Simulation summary

Be3SeS2 (Cmc2_1) by r2SCAN, on the structure from HSE06, of the electrons alone, at long wavelengths → refractive index in r2SCAN 2.275, birefringence in r2SCAN 0.029